Calculated properties

According to r2SCAN, Br6 In2 Nb1 (C2/m) has a mean distance from the In site to its 5 nearest neighbours of 3.329 Å.